Mn1 Pd5 [#189], +6.75% shear strain between [1-100] and [11-20]
functional: PET-OMat-S (machine-learned potential)
remark: not the ground state; without LO-TO splitting
ω_max(Γ): 205 cm⁻¹

Pt4 Ta3 [#139]
functional: HISS
remark: without LO-TO splitting
ω_max(Γ): 199 cm⁻¹

P1 Sb1 Si1 Zn1 [#9], +0.75% biaxial strain in the (001) plane
functional: r2SCAN meta-GGA
lattice constant a: 8.157 Å
cell length b: 8.162 Å
lattice parameter c: 6.786 Å
crystal density: 4.453 g/cm3
avg. NN distance rNN: 2.378 Å
minimum first-shell distance around Si: 2.284 Å

B2 MnPd [#221], +2% biaxial strain in the (110) plane, other dimensions held
functional: PET-OMat-S (machine-learned potential)
remark: not the ground state; without LO-TO splitting
ω_max(Γ): 183 cm⁻¹